Computed values

r²SCAN run on orthorhombic Hf6NiRu5 (Immm, #71) finished: EFG V_zz (Ni) = -1.48 ×10²¹ V/m², asymmetry parameter η of the Ni EFG tensor = 0.08, magnitude of the Ni quadrupole coupling constant = 5.79 MHz, highest-frequency Ni NQR line = 2.90 MHz
r²SCAN run on LaPt2GaSi (P4/nmm) finished: EFG V_zz (La) = 7.50 ×10²¹ V/m², asymmetry parameter η of the La EFG tensor = 0.00, magnitude of the La quadrupole coupling constant = 37.4 MHz, highest-frequency La NQR line = 8.01 MHz, EFG V_zz (Ga) = -2.71 ×10²¹ V/m², asymmetry parameter η of the Ga EFG tensor = 0.00
r2SCAN+rVV10 run on PuO2(NO3) (Imm2) finished: EFG V_zz (N) = -1.70 ×10²¹ V/m², asymmetry parameter η of the N EFG tensor = 0.24, magnitude of the N quadrupole coupling constant = 0.842 MHz, highest-frequency N NQR line = 0.682 MHz
r²SCAN run on monoclinic RhSbP (P21/c, #14) finished: EFG V_zz (P) = -5.77 ×10²¹ V/m², asymmetry parameter η of the P EFG tensor = 0.60
r²SCAN run on orthorhombic CaAlAs (Pnma, #62) finished: EFG V_zz (Ca) = 1.21 ×10²¹ V/m², asymmetry parameter η of the Ca EFG tensor = 0.09, magnitude of the Ca quadrupole coupling constant = 1.20 MHz, highest-frequency Ca NQR line = 0.256 MHz, EFG V_zz (Al) = 2.80 ×10²¹ V/m², asymmetry parameter η of the Al EFG tensor = 0.52
r2SCAN+rVV10 run on triclinic MnGa2Te3S (P1, #1) finished: EFG V_zz (Mn) = -2.64 ×10²¹ V/m², asymmetry parameter η of the Mn EFG tensor = 0.51, magnitude of the Mn quadrupole coupling constant = 21.1 MHz, highest-frequency Mn NQR line = 6.05 MHz, EFG V_zz (S) = -9.77 ×10²¹ V/m², asymmetry parameter η of the S EFG tensor = 0.75
r²SCAN run on tetragonal MnCu3 (I4/mmm, #139) finished: EFG V_zz (Mn) = 0.87 ×10²¹ V/m², asymmetry parameter η of the Mn EFG tensor = 0.00, magnitude of the Mn quadrupole coupling constant = 6.95 MHz, highest-frequency Mn NQR line = 2.09 MHz
r²SCAN run on tetragonal ZrTi2CuN (P4/mmm, #123) finished: EFG V_zz (Zr) = -10.9 ×10²¹ V/m², asymmetry parameter η of the Zr EFG tensor = 0.00, magnitude of the Zr quadrupole coupling constant = 46.6 MHz, highest-frequency Zr NQR line = 14.0 MHz, EFG V_zz (Ti) = -9.56 ×10²¹ V/m², asymmetry parameter η of the Ti EFG tensor = 0.04